Within r2SCAN, Mo at the Σ3(112)[1-10] symmetric tilt GB in fcc Ir (substituting for Ir, 2.76 solute atoms per nm²) (remark: the solute's site lies off the boundary plane) is found to have a minimum Mo-Ir internuclear distance of 2.64 angstrom, a QTAIM (Bader) atomic charge of the Mo solute of 1.21 e and a change in grain boundary normal expansion with respect to the clean boundary of 0.01 angstrom.